crystal	space group	case	theory	remark	result
Ba3 Cd1 O9 Ta2	P-3m1	-	PBEsol	-	lowest optical-branch frequency at the BZ center (negative for an imaginary mode) -25.78 cm⁻¹
ordered CaS0.5Se0.5	R-3m	-0.75% biaxial strain in the (0001) plane	r2SCAN	-	elastic strain energy 1.042 meV atom⁻¹; average in-plane stress (tensile positive) -0.840 GPa
Al2 Ni1	P-62m	-	r2SCAN	-	electron-phonon resistivity at 300 K 17.4 μΩ·cm
Hg1 Mg2 Te5 Zn2	R3m	+2.25% shear strain between [0001] and [11-20]	PET-OMAD-S (machine-learned potential)	without LO-TO splitting	highest Γ-point phonon frequency 276 cm⁻¹
Ge1 O4 Ti1	Pmc2_1	-	r2SCAN	-	atomic volume 12.6 Å³/atom
Ca3MgC6	Pm	-	PBEsol	-	atomic volume 15.4 Å³/atom
Au1 B1 Cu1 Ga1 O4	I-4	-	PBEsol+D3(BJ)	-	DOS near E_F (about ±0.2 eV) 0.633 states/eV per atom
Ge1 Ni2	P6_3/mmc	+2% biaxial strain in the (0001) plane	PET-OMat-S (machine-learned potential)	-	elastic strain energy 10.86 meV atom⁻¹; average in-plane stress (tensile positive) 7.153 GPa